Simulation summary

With r2SCAN+rVV10, we obtain for SnAsSe<sub>4</sub> (No. 12) (remark: metallic, and in good metals electrons carry most of the heat) a Pugh's ductility index (B/G) of 1.98, a compressional wave velocity of 3.07 km s⁻¹, a transverse wave speed c<sub>T</sub> of 1.69 km s⁻¹, an average sound speed v<sub>avg</sub> of 1.88 km s⁻¹, a θ<sub>D</sub> of 192 K and a minimum phonon thermal conductivity of 0.42 W/(m K).

With r²SCAN, we obtain for V<sub>15</sub>Ru intermetallic (No. 221) an intraband plasma frequency of 6.30 eV, a √⟨v_F²⟩ of 3.77 ×10⁵ m/s, a λ × ρ<sub>0</sub> of 5.07 ×10⁻¹⁶ Ω m² and a spin polarisation of the current of -4 %.

Calculations on barium iridium tin antimonide (BaIr<sub>2</sub>SnSb) (No. 11) with r²SCAN yield a cell volume per atom of 23 Å^3/atom.

Calculations on YSn<sub>3</sub> intermetallic (No. 38) with r²SCAN yield an imaginary part of the interband dielectric function at 0.5 eV of 107, an imaginary part of the interband dielectric function at 0.75 eV of 80, an imaginary part of the interband dielectric function at 1 eV of 68, an imaginary part of the interband dielectric function at 1.25 eV of 50, an imaginary part of the interband dielectric function at 1.5 eV of 37 and an imaginary part of the interband dielectric function at 2 eV of 26.

Calculations on ordered ZrAsTe<sub>0.5</sub>Se<sub>0.5</sub> (No. 44) with r²SCAN yield an average volume of zirconium atoms by Bader partitioning of 14.0 Å^3, an average volume of arsenic atoms by Bader partitioning of 24.0 Å^3, an average volume of tellurium atoms by Bader partitioning of 29.0 Å^3 and an average volume of selenium atoms by Bader partitioning of 26.2 Å^3.

With r2SCAN+rVV10, we obtain for strontium nitride iodide (No. 166) a shear modulus G of 29.9 GPa, a modulus of elasticity of 74.4 GPa, a Poisson's ratio σ of 0.24, a calculated density of 4.94 g/cm^3, a bulk modulus B of 48.4 GPa and an A^U of 0.24.

With r2SCAN+rVV10, we obtain for C<sub>10</sub>H<sub>28</sub>N<sub>32</sub>O<sub>8</sub> (No. 2) a ΔE<sub>hull</sub> of 296 meV/atom, a cohesive energy of the solid of 4.24 eV per atom and a calculated density of 1.81 g/cm^3.

Calculations on niobium manganese carbide (Nb<sub>3</sub>Mn<sub>3</sub>C) (No. 109) with r²SCAN yield a shortest Nb–C bond length of 2.19 Å and a shortest Mn–Mn distance of 2.42 Å.

Calculations on TlNiTeO<sub>6</sub> (No. 102) with r2SCAN+U yield a ΔE<sub>hull</sub> of 120 meV/atom, a calculated density of 7.53 g/cm^3 and a ΔE<sub>f</sub> with SOC of -0.940 eV per atom.

Calculations on strontium zinc gallium silicide (Sr<sub>2</sub>Zn<sub>4</sub>Ga<sub>3</sub>Si) (No. 115) with r²SCAN yield a main component V<sub>zz</sub> of the EFG tensor at Sr of 2.19 ×10²¹ V/m², an asymmetry parameter η of the Sr EFG tensor of 0.53, a magnitude of C<sub>Q</sub>(Sr) of 16.1 MHz, a highest pure quadrupole resonance frequency of strontium of 2.62 MHz, a main component V<sub>zz</sub> of the EFG tensor at Si of -3.37 ×10²¹ V/m² and an asymmetry parameter η of the Si EFG tensor of 0.00.

With r²SCAN, we obtain for BeB12C2 (R-3m) a shear modulus G of 180 GPa, a modulus of elasticity of 428 GPa, a Poisson's ratio σ of 0.19, a calculated density of 2.43 g/cm^3, a bulk modulus B of 228 GPa and an A^U of 0.59.

With r²SCAN, we obtain for ordered Hf<sub>0.625</sub>Zr<sub>0.375</sub> (No. 25) a CIE 1976 lightness of 82, a colour parameter a* of -3, a CIE 1976 b* coordinate of 2 and a C* of 4.

Calculations on TiNi<sub>4</sub>Ga<sub>3</sub> intermetallic (No. 123) with r²SCAN yield an avg. Im ε<sub>inter</sub> for λ from 800 to 2500 nm of 24.

With r²SCAN, we obtain for lithium erbium scandium selenide (Li<sub>3</sub>ErSc<sub>2</sub>Se<sub>6</sub>) (No. 12) an average electron effective mass of 0.58 mₑ.

In experiments on PbSe (Fm-3m), the hole mass is 0.34 m_e (weighted average). Calculations on rock salt lead selenide with r2SCAN+rVV10 yield an electron DOS effective mass of 0.39 mₑ, an effective density of states at the conduction band edge at 300 K of 6.2e+18 cm^-3, a ΔE to next CB of 1.28 eV, an effective mass (holes) of 0.15 mₑ, a m<sub>dh</sub>* of 0.36 mₑ and a valence-band effective DOS at 300 K of 5.5e+18 cm^-3.

With r2SCAN+U, we obtain for BaCoIrO6 (P312) a calculated density of 6.36 g/cm^3.

Calculations on FeB-type YbCu with r²SCAN yield a width of the hyperbolic frequency range of 0.00 eV and an avg. Im ε<sub>inter</sub> for λ from 800 to 2500 nm of 49.

Calculations on Sr<sub>2</sub>CuNSe (No. 123) with r²SCAN yield an electron DOS effective mass of 0.46 mₑ, an effective density of states at the conduction band edge at 300 K of 7.7e+18 cm^-3, a ΔE to next CB of 1.25 eV, an effective mass (holes) of 0.75 mₑ, a m<sub>dh</sub>* of 1.6 mₑ and a valence-band effective DOS at 300 K of 5e+19 cm^-3.

With r2SCAN shifted to the HSE06 gap, we obtain for Y<sub>5</sub>As<sub>2</sub>O<sub>10</sub>Br (No. 12) a n<sub>∞</sub> of 2.02, an electronic contribution to the dielectric constant of 4.08, a RI at 589 nm of 2.07, a birefringence in the long-wavelength limit of 0.080, an optical anisotropy Δn (589 nm) of 0.088 and an Abbe's number of 30.

With r2SCAN+U, we obtain for Rb2UBrCl6 (P1) a ΔE to next VB (same spin) of 0.14 eV and an energy separation between the spin-up and spin-down valence-band maxima of 0.02 eV.

With r2SCAN+rVV10, we obtain for CuIn<sub>2</sub>Se<sub>2</sub>S<sub>2</sub> (No. 5) a main component V<sub>zz</sub> of the EFG tensor at S of -8.18 ×10²¹ V/m², an asymmetry parameter η of the S EFG tensor of 0.38, a magnitude of C<sub>Q</sub>(S) of 13.7 MHz and a highest pure quadrupole resonance frequency of sulfur of 7.03 MHz.

With r²SCAN, we obtain for SrLaAl intermetallic (No. 63) a single-crystal elastic constant C44 of 12.3 GPa, a single-crystal elastic constant C55 of 24.1 GPa and a single-crystal elastic constant C66 of 17.2 GPa.

Calculations on hexagonal Na3HoSi2O7 (No. 176) with r²SCAN yield a shortest Si–O bond length of 1.62 Å, a shortest Ho–O bond length of 2.22 Å and a shortest Na–O bond length of 2.26 Å.

Calculations on CsOsHBr6 (P-1) with HSE yield a calculated E<sub>gap</sub> of 1.4 eV.